Simulation summary

pristine Ir(111), surface Ir atom (bonded to H and 9 Ir, and to Al of the adsorbate; 0.1 Å above the adsorbate-free surface's top heavy atom) beside the adsorbed product of the step AlHMe2 → AlMe2* + H*, at a coverage of 0.98/nm²
functional: r2SCAN+rVV10
remark: the product may have lower forms
d_Ir-H: 1.80 Å
shortest Ir–Ir bond length: 2.72 Å
maximum bond distance r_max(Ir–Ir): 2.80 Å
iridium–aluminum bond distance to the adsorbate: 2.46 Å